Simulation summary

We ran LAK on r²SCAN geometries on bulk SiGe (F-43m) in which 3.7% of the silicon sites are occupied by indium (impurity density 8.7×10²⁰ cm⁻³) (long-range-ordered alloy, regularly spaced neutral dopants, constrained to the pristine r2SCAN cell, no SO coupling) (remark: not checked against measurements; the Fermi level is uncertain) and found that its Fermi level below the valence band edge is 0.310 eV and its Fermi level below the conduction band edge is 1.197 eV. We ran LDA on anatase-phase TiO₂ with 1 Ca substituted for Ti and 1 O atom removed in a cell of 8 formula units (energetically preferred among the configurations studied, no residual stress, space group No. 8 (Cm), a ≤ b (ideal anatase host axes), monodomain at 0 K with strain held fixed) (remark: the same calculation in r2SCAN+rVV10 missed its lab check; the anatase cell is probably only metastable; the cell is polar, so this may be a frozen ferroelectric's response) and found that its mean static permittivity is 30.8, its static permittivity along a is 39.7, its static permittivity along b is 32.5 and its static permittivity along c is 20.1. When a Cl atom (bonded to Al of the surface; one of 4 alike) of intact adsorbed SnCl4 on pristine NiAl(110) (surface coverage 1.08 nm⁻²) is calculated with r²SCAN ΔSCF on r²SCAN+rVV10 geometries (remark: its lab check passed, but had no case like this; partly dissociated, with a bond stretched by over 18%; at best metastable, as a reacted form is lower), the core-level Cl 2p3/2 binding energy (from the Fermi level, calibrated to one measured line) is 198.06 eV. We ran rev-vdW-DF2 on the reaction Ni(iPr-amd)2(g) → Ni(s) + 2 CH3CH(CH3)NCHCH3(g) + 2 CH3CN(g) + C2H4(g) + H2(g) (iPr-amd: N,N'-diisopropylacetamidinate) (remark: this method missed its lab check, putting depositions too far uphill) and found that its electronic reaction energy is 3.22 eV, its reaction free energy with each gas at 1 bar (200 °C) is -1.40 eV, its reaction free energy with each gas at 1 bar (300 °C) is -2.23 eV and its reaction free energy with each gas at 1 bar (400 °C) is -3.06 eV. When an ordered monolayer of the thiol C11H24S (R-SH → RS* + ½ H2, R = undecyl) on bare Cu(111) surface (surface density 5.21 molecules per nm², 2 in each cell) is calculated with rev-vdW-DF2 (remark: without the metal adatoms that real thiolates bind), the number of gauche bonds in the tails is 0 per cell, the mean number of bonds to the surface is 3 per molecule and the mean bond length from the molecule's S to the surface's Cu is 2.41 Å. When vacancy-assisted silver migration in Ru in No. 194 (substitutional on the Ru site, paired with V_Ru) is calculated with PBEsol on r²SCAN geometries (remark: the same calculation in r2SCAN missed its lab check on differences between solutes), the activation energy of diffusion with equilibrium vacancies is 5.01 eV and the activation energy of diffusion at a fixed vacancy concentration is 1.97 eV. We ran r²SCAN-D4//ωB97X-D3(BJ) on the insertion MoOF₄(g) + SiCl₂(g) → MoO(SiCl₂F)F₃(g) (remark: the same calculation in ωB97M-V missed its lab check on transition metals' reaction enthalpies) and found that its reaction enthalpy at 298 K is -177.7 kJ/mol. When the reaction Si-H + H2 → Si-H + H2 of one molecule with one Si-H bond in hydrogenated amorphous silicon nitride (SiN:H) with 20% H (modelled as Si44N62H26) (at one 1.47 Å bond picked for a low product, with the attacked Si bonded to 1 H and 3 N, and the leaving H to 1 Si) is calculated with r²SCAN+rVV10 (remark: the glass is a bond-switching model; other bonds change too), the zero-point correction to the transition-state energy (relative to the free gas and the empty glass) is 0.10 eV. We ran RPBE at r²SCAN's lattice on interstitial H in zinc-blende CdTe in F-43m (charge -1, C2v symmetry, local vibrational mode: the 3rd highest of 3, a bend or wag of H across its bonds to Cd and Cd) and found that its harmonic wavenumber (64-site cell, one k-point) is 523 cm-1. We ran r²SCAN+rVV10 on the antipolar Pbca phase of HfO₂ with Gd and Ta substituted on 3.12% and 3.12% of the cation sites, respectively (unstressed, disorder represented by a single Hf₃₀GdTaO₆₄ quasirandom cell) (remark: not checked against measurements) and found that its shortest edge of the pseudocubic cell is 5.000 Å, its middle edge of the pseudocubic cell is 5.055 Å and its longest edge of the pseudocubic cell is 5.226 Å. When the gas-phase reaction SnMe4 + H2S → SnMe3(SH) + CH4 is calculated with transition-state theory on ωB97M(2)//PBE0-D3(BJ) (remark: not checked against measurements; the barrier from the reactants' complex may be much higher), the log10 of the rate per molecule in s⁻¹ under 100 Pa of the co-reactant (200 °C) is -14.3, the log10 of the rate per molecule in s⁻¹ under 100 Pa of the co-reactant (300 °C) is -11.1 and the log10 of the rate per molecule in s⁻¹ under 100 Pa of the co-reactant (400 °C) is -8.9. We ran ωB97M-V//ωB97X-D3(BJ) on gas-phase elimination of an atomic oxygen anion from OsO₄⁻ to leave OsO₃ (remark: not checked against measurements; unsure, as CCSD(T) disagrees) and found that its dissociation energy at 0 K is 5.06 eV.